- an O vacancy near the interface of monoclinic HfO2(001) on amorphous SiO2, 3.4 Å into the monoclinic HfO2 from interface 1, at a site bonded to 3 Hf: HSE06 hybrid DFT (remark: one site in one model; shallow levels aren't counted; the defect moves or rebonds away from this site) preferred charge state with EF at the top of the valence band of monoclinic HfO2 2 e, charge state of lowest formation energy, Fermi level at the CBM of monoclinic HfO2 -2 e